Calculated properties

orthorhombic Ti3Pd2Al (space group Cmmm) | r²SCAN | states at the Fermi level 0.75 per eV per atom
SrNiSn3 (space group I4mm) | r²SCAN | states at the Fermi level 0.34 per eV per atom
rhombohedral Y4IrPd2 (space group R-3m) | r²SCAN | states at the Fermi level 0.40 per eV per atom
monoclinic Sc8MgHf2 (space group C2/m) | r²SCAN | states at the Fermi level 1.03 per eV per atom
monoclinic Ba2BiCu2S5 (space group C2/m) | r²SCAN | states at the Fermi level 0.45 per eV per atom
monoclinic Y6GaSe3S2 (space group C2/m) | r²SCAN | states at the Fermi level 0.35 per eV per atom
monoclinic Ba8RhPtAg2 (space group P2/m) | r²SCAN | states at the Fermi level 0.47 per eV per atom
tetragonal ScPdZn (space group I4mm) | r²SCAN | states at the Fermi level 0.37 per eV per atom